DFT results

## NbRuAs (F-43m)
DFT-PBEsol results
VRH shear modulus G: 71.43 GPa
VRH-averaged elastic modulus E: 191.8 GPa
elastic stiffness constant C11: 279.3 GPa
elastic stiffness constant C12: 164.4 GPa
elastic stiffness constant C44: 82.64 GPa